Computed values

(1 1 0) BeMgSe2 surface (I-42d), d_slab = 8.0 Å
functional: r2SCAN
specific surface energy: 0.5 J m-2

(1 0 0) BBe4 surface (P4/nmm), d_slab = 5.0 Å
functional: rev-vdW-DF2
remark: doubtful: it includes the strain energy of another functional's geometry
specific surface energy: 2.3 J m-2